Calculated properties

compound, system, method, remark, result
α-cristobalite SiO2(101) surface with 4.9 single silanol groups/nm², "reaction Ta-O-H* + AlMe3 → Ta-O-AlMe2* + CH4 (next cycle's ligand exchange; following O-H* + TaCl5 → O-TaCl4* + HCl and then O-TaCl4* + H2O → O-TaCl3(OH)* + HCl and then O-TaCl3(OH)* + H2O → O-TaCl2(OH)2* + HCl and then O-TaCl2(OH)2* + H2O → O-TaCl(OH)3* + HCl and then O-TaCl(OH)3* + H2O → O-Ta(OH)4* + HCl; the grafted Ta is bonded to one O and one OH of the surface), slab area 1.63 nm² per cell", r²SCAN+rVV10, this method missed its lab check on barriers, "transition-state energy above the adsorbed reactants 0.79 eV; relative energy of the TS (separated reactants = 0) -0.78 eV; reverse activation barrier E_a,r with respect to the adsorbed products 2.04 eV"
Si(100)-2×1 with the dangling bond of every dimer atom saturated by one I, "etch step (*Si)2(*SiI)SiI + MeOH(g) → (*Si)2(*SiI)Si(OCH3) + HI(g) (MeOH replacing I), supercell cross-section 1.18 nm²", rev-vdW-DF2//r²SCAN+rVV10, r2SCAN+rVV10 missed its lab check on barriers; includes the strain of a crowded layer, "intrinsic activation barrier (referenced to the adsorbed reactants) 1.57 eV; relative TS energy (separated reactants = 0) 1.34 eV; overall activation energy (maximum energy rise from any state to any later state, desorption included) 1.57 eV"
"bare Si(001)-(2×1) surface, biaxial strain +1.5%", "reaction Pb (adatom) + Si (top layer) → Pb (top layer) + Si (adatom) (an adatom's exchange into the top layer), periodic surface cell, 2.44 nm²", rev-vdW-DF2//r²SCAN+rVV10, not checked against measurements; a bare dimer is flat rather than buckled in some state; a structure isn't fully relaxed; its electronic state is in doubt; on this stretched face a flat dimer may be lower, ΔE‡ 1.63 eV; reverse activation energy 1.23 eV
clean GaAs(110) surface, "reaction Sb(CH3)3(g) → Sb(CH3)2* + CH3* (dissociative adsorption; Sb(CH3)2 goes to the As atom and CH3 to the Ga atom) at two bonded surface atoms (bare Ga and bare As), periodic surface cell, 1.35 nm²", HSE06-D3(BJ)//r²SCAN+rVV10, r2SCAN+rVV10 missed its lab check on barriers; a higher saddle may lie on the way, transition-state energy relative to the adsorbed state 1.95 eV; saddle-point energy relative to the separated reactants 0.54 eV; reverse activation energy 2.25 eV
"GaN(0001), 3/4 OH- and 1/4 H2O-terminated at the surface Ga atoms", "reaction O-H* + Ti(NMe2)4 → O-Ti(NMe2)3* + HNMe2 (first ligand exchange), periodic surface cell, 1.05 nm²", ωB97M-V//r²SCAN+rVV10, r2SCAN+rVV10 missed its lab check on barriers; a higher saddle may lie on the way; other bonds change too; the polar slab has an unscreened field; the saddle covers only a later part of the step; the saddle may be that of another motion, activation barrier from the start of the path 0.06 eV; saddle-point energy relative to the separated reactants -1.07 eV
hydroxylated hexagonal La2O3(0001) at a coverage of 10.0 OH per nm², "reaction O-H* + AlMe3 → O-AlMe2* + CH4 (first ligand exchange), periodic surface cell, 1.20 nm²", RPBE//r²SCAN+rVV10, r2SCAN+rVV10 missed its lab check on barriers, transition-state energy relative to the adsorbed state 0.83 eV; saddle-point energy relative to the separated reactants -0.25 eV
clean zb ZnS(110) slab, "etch step XeF2(g) → F (on 1 Zn) + XeF (on 1 S) (XeF2 breaking its Xe-F bond), 1.22 nm^2 surface supercell", HSE06-D3(BJ)//r²SCAN+rVV10, not checked against measurements, ΔE‡ relative to the adsorbed state 0.63 eV; transition-state energy vs. reactants at infinite separation 0.00 eV; reverse activation energy 0.54 eV
(2×4) mixed-dimer phase of the bare InP(001) surface, "reaction CCl4(g) → CCl3* + Cl* (dissociative adsorption; CCl3 goes to the P atom and Cl to the In atom) at the two atoms of one dimer (bare In and bare P), periodic surface cell, 2.77 nm²", HSE06-D3(BJ)//r²SCAN+rVV10, r2SCAN+rVV10 missed its lab check on barriers, "transition-state energy relative to the adsorbed state 0.60 eV; saddle-point energy relative to the separated reactants 0.10 eV; reverse activation energy 2.66 eV; overall barrier height, largest energy difference between any state and a later, higher one 0.60 eV"
otherwise H-covered Ge(001)-2×1, "reaction CH3* + H* → CH4(g) (recombinative desorption) at the two atoms of one dimer (Ge-CH3 and Sn-H), 2.56 nm² cell", r²SCAN+rVV10, this method missed its lab check on barriers; the surface rearranged as it relaxed, "ΔE‡ 2.05 eV; E_b,rev referenced to the adsorbed products 1.56 eV"
(110) surface of germanium with one H atop every top-layer Ge atom, "etch step Br2(g) → Br (held as an anion, near the surface but with no covalent bond to it) + Br (on the site's own Ge and its neighbour Ge), with the surface's Ge-Ge parted (the first reaction of Br2 near the Ge-Ge back bond of (*Ge)(*GeH)2GeBr), 1.36 nm^2 surface supercell", HSE06-D3(BJ)//r²SCAN+rVV10, r2SCAN+rVV10 missed its lab check on barriers; a lower path may exist; another bond may react more easily, "ΔE‡ relative to the adsorbed state 0.91 eV; transition-state energy vs. reactants at infinite separation 0.48 eV; reverse activation energy 0.25 eV; maximum energy climb along the reaction path, from any state to a later one 0.91 eV"
"NH2/NH-terminated β-Si3N4(0001) (6.0 NH2/nm², 6.0 NH/nm²)", "etch step (*N)2(*NH)Si(OH) + HCl(g) → (*N)2(*NH)SiCl + H2O(g) (HCl replacing OH), supercell cross-section 1.50 nm²", HSE06-D3(BJ)//r²SCAN+rVV10 with a ωB97M-V cluster correction, r2SCAN+rVV10 missed its lab check on barriers; a higher saddle may lie on the way; a proton is already shared or passed in the adsorbed state, intrinsic activation barrier (referenced to the adsorbed reactants) 2.39 eV
otherwise clean AlN(10-10) surface, "reaction GaCl3(g) + NH2* → NH(GaCl2)* + HCl(g) (exchange with a surface group; the two bonds swap partners) at a surface Al atom, neighbouring N capped by H, 1.23 nm² simulation cell", ωB97M-V//r²SCAN+rVV10, not checked against measurements; the products lie above the transition state; the reference surface relaxed to a lower form; the saddle covers only part of the step; the surface rearranged as it relaxed, "transition-state energy relative to the adsorbed state 2.56 eV; saddle-point energy relative to the separated reactants -1.34 eV; overall activation energy, largest rise from any state to a later one, with desorption included 3.07 eV"
"(0001) surface of α-Al2O3, hydroxylated with 15.3 bridging OH per nm²", "reaction O-H* + Zr(MeCp)2Me(OMe) → O-Zr(MeCp)2(OMe)* + CH4 (first ligand exchange), slab area 1.37 nm² per cell", r²SCAN+rVV10, this method missed its lab check on barriers; a higher saddle may lie on the way; a lower path may exist; crowded by its periodic images, "transition-state energy above the adsorbed reactants 1.62 eV; relative energy of the TS (separated reactants = 0) 0.61 eV; reverse activation barrier E_a,r with respect to the adsorbed products 2.66 eV; overall activation energy (maximum energy increase from any state to any later state, including desorption) 1.62 eV"
HfF4(100) surface, "ligand transfer F* + WCl6 → Cl* + WFCl5, which hands Cl to a top Hf atom (originally bonded to 6 F), 1.52 nm^2 surface supercell", ωB97M-V//r²SCAN+rVV10, r2SCAN+rVV10 missed its lab check on barriers, ΔE‡ relative to the adsorbed state 0.71 eV; transition-state energy vs. reactants at infinite separation -0.27 eV; reverse barrier height referenced to the adsorbed products 0.74 eV
ML MoS2 with 1/16 of its upper-layer S sites vacant, "etch step CH3Cl(g) → CH3 (near the surface, with no covalent bond to it) + Cl (on 3 Mo) (CH3Cl breaking its C-Cl bond), supercell cross-section 1.40 nm²", r²SCAN+rVV10, not checked against measurements, intrinsic activation barrier (referenced to the adsorbed reactants) 0.79 eV; relative TS energy (separated reactants = 0) 0.51 eV; reverse activation energy 0.28 eV; ΔE‡_overall (maximum of E_j − E_i with state j after state i) 0.79 eV
otherwise clean InSb(110) surface, "reaction H* + H* → H2(g) (recombinative desorption) at two top atoms that face each other across a trough (In-H and Sb-H), periodic surface cell, 1.80 nm²", HSE06-D3(BJ)//r²SCAN+rVV10, r2SCAN+rVV10 missed its lab check on barriers, "ΔE‡ 0.68 eV; E_b,rev referenced to the adsorbed products 1.37 eV"
organosilicate glass (SiCOH) with one methyl group to each Si (modelled as Si22C22O33H66), "reaction Si-CH3 + HBr → Si-Br + CH4 of one molecule with one Si-CH3 bond, at the bond with the lowest transition state found", r²SCAN+rVV10, "barely checked against measurements; the glass is a bond-switching model; probably about 0.2 eV too low, to judge by coupled cluster on molecules", E_TS − E(lowest state of the molecule beside the bond) 1.31 eV
bare m-HfO2(-111), "reaction TiCl4 → TiCl3* + Cl* (dissociative adsorption), slab area 1.31 nm² per cell", rev-vdW-DF2//r²SCAN+rVV10, r2SCAN+rVV10 missed its lab check on barriers, transition-state energy above the adsorbed reactants 0.39 eV; relative energy of the TS (separated reactants = 0) -2.28 eV; reverse activation energy 0.27 eV
clean Ge(001)-(2×1) surface, "reaction SiH4(g) → SiH3* + H* (dissociative adsorption; SiH3 goes to the Ge atom and H to the B atom) at the two atoms of one dimer (bare Ge and bare B), periodic surface cell, 2.56 nm²", RPBE//r²SCAN+rVV10, r2SCAN+rVV10 missed its lab check on barriers; a higher saddle may lie on the way; the saddle covers only a later part of the step, activation barrier from the start of the path 0.04 eV; saddle-point energy relative to the separated reactants 0.00 eV
CoCl2(10-14) plus one CoCl2 unit, "ligand transfer Cl* + Al(CH3)3 → CH3* + AlCl(CH3)2, which hands CH3 to the added Co atom (originally bonded to 4 Cl), 1.49 nm^2 surface supercell", rev-vdW-DF2//r²SCAN+rVV10, r2SCAN+rVV10 missed its lab check on barriers; a higher saddle may lie on the way; a lower path may exist; the products lie above the transition state; the saddle covers only part of the step, "ΔE‡ relative to the adsorbed state 0.23 eV; transition-state energy vs. reactants at infinite separation -0.68 eV; overall energy barrier, desorption included (largest energy rise from any state to any later state) 1.19 eV"
otherwise clean GaSb(110) surface, "reaction H* + H* → H2(g) (recombinative desorption) at two bonded surface atoms (Ga-H and Sb-H), periodic surface cell, 1.58 nm²", r²SCAN+rVV10, this method missed its lab check on barriers, "ΔE‡ 1.13 eV; E_b,rev referenced to the adsorbed products 1.22 eV"
"Co(0001) surface, no adsorbates or surface termination groups", "reaction W(CO)5* → W(CO)4* + CO* (further dissociation; following W(CO)6 → W(CO)5* + CO*; the grafted W is bonded to three Co of the surface), periodic surface cell, 0.84 nm²", r²SCAN+rVV10, not checked against measurements; the saddle may be that of another motion, activation barrier from the start of the path 0.42 eV; reverse activation energy 0.00 eV